## Ba₂O₆PdY (Fm3̄m), neutral Ba interstitial, 40-atom cell, from the pure elements
PBEsol results
E_f: 2.51 eV

## Ta2S3 (P6322)
r2SCAN+SOC results
density of states within about 0.4 eV of the Fermi energy: 0.438 states/eV per atom

## SrLaAuSTe2 (Cmcm)
SevenNet-l3i5 (machine-learned potential) results
formation energy from the elements: -1.37 eV atom⁻¹

## Zr5ZnSn3 (P63/mcm), Au substituting for Zn, 1 in 4
BEEF-vdW results
remark: doubtful: it includes the strain energy of another functional's geometry
substitutional energy: 0.03 eV

## (1 0 0)-oriented FeGaNbNi surface (I4̄m2), 5.8 Å film
PBEsol results
E_vac − EF: 4.30 eV

## La₆P₂S₃Si (C2/m), neutral antisite Si on the P sublattice, 36-atom cell
PBEsol results
remark: doubtful: it relaxed to a cell whose proportions differ from the given one's by over 8%
density of states within about 0.4 eV of the Fermi energy: 0.341 states/eV per atom

## (1 0 0)-oriented Al₇Ca₃Cu₂ surface (C2/m), 13.5 Å film
PBEsol results
E_vac − EF: 3.63 eV

## (112̄0)-oriented MoNTa surface (R3m), 5.9 Å film
PBEsol results
remark: doubtful: the cell's symmetry or starting geometry may have kept it from a lower structure
density of states within about 0.2 eV of the Fermi energy: 0.831 states/eV per atom

## Fe₆MoSi₄W (I4/mmm)
PBEsol results
formation energy from the elements: -0.43 eV atom⁻¹

## (101̄1)-oriented CdO₃Pb surface (R3̄), 9.3 Å film
mBEEF results
ionization potential (IP): 6.78 eV

## GaInNa₂S₄ (I4̄)
PBEsol results
bulk modulus K: 32 GPa

## strontium dialuminate (SrAl₄O₇) (C2/c), substitutional Au on the Al site (site 1 of 2), 1 in 8
HSE06 results
calculated widest DOS gap near the Fermi level EF: 2.912 eV
calculated gap between the highest occupied and lowest unoccupied levels: 2.912 eV
experimental value: SrAl4O7 (C2/c): optical gap 5.11 eV (powder, doped with 15% Dy3+, combustion synthesis, UV absorption)

## CaF2-type platinum dialuminide, substitutional Hg on the Al site, 1 in 16
PBEsol results
density of states within about 0.4 eV of the Fermi energy: 0.385 states/eV per atom

## BrI₂Ti (Amm2), substitutional Sn on the Ti site, 1 in 8
rev-vdW-DF2 results
density of states within about 0.4 eV of the Fermi energy: 0.754 states/eV per atom

## Ag2InGaSe2Te2 (C2), Bi substituting for Se, 1 in 8
PBEsol results
total magnetic moment per cell: 0.967 μB
highest spin moment of any atom: 0.187 μB

## InSnBi (F-43m), (110) surface, 5.2 Å film
r²SCAN results
density of states within about 0.2 eV of the Fermi energy: 0.315 states/eV per atom

## (1 0 0)-oriented GaNiV₄ surface (Cmmm), 7.8 Å film
WC results
E_vac − EF: 4.18 eV

## (0 0 1)-oriented Mo₂O₆V surface (P4₂/mnm), 16.6 Å film
AM05 results
remark: doubtful: the cell's symmetry or starting geometry may have kept it from a lower structure
density of states within about 0.2 eV of the Fermi energy: 0.530 states/eV per atom
DOS spin polarization near EF: 34.60 %
highest spin moment of any atom: 1.240 μB

## Cu₄P₂Y (P4₂/mnm), neutral vacant Y site, 28-atom cell
N12 results
density of states within about 0.4 eV of the Fermi energy: 0.225 states/eV per atom

## antimony(III) sulfide (Sb₂S₃), neutral vacant S site (site 2 of 3) in a sheet, 30-atom cell
sX-LDA results
ionization potential (IP): 5.13 eV

## CoCuNiO₄ (Imma), substitutional Cl on the O site (next to 1 Co, 1 Cu and 2 Ni), 1 in 16
vdW-DF-cx results
calculated gap between the highest occupied and lowest unoccupied levels: 0.000 eV

## (1 1 0)-oriented AlIr₂SbTa₂ surface (I4̄2d), 4.3 Å film
HSE06 results
remark: doubtful: it includes the strain energy of another functional's geometry
E_surf: 2.32 J/m2

## (0 1 0)-oriented Ge₂PdPt₅Si surface (Amm2), 11.4 Å film
r²SCAN results
calculated E_gap: 0.00 eV

## (1 0 0)-oriented As₃Ga₅Sb₂ surface (I4̄m2), 8.3 Å film
HISS results
calculated smallest direct gap: 1.436 eV
experimental value: GaAs0.6Sb0.4 (alloy, F-43m): band gap 0.95 eV (298 K, E0 transition; flash-evaporated films and bulk samples, optical measurement)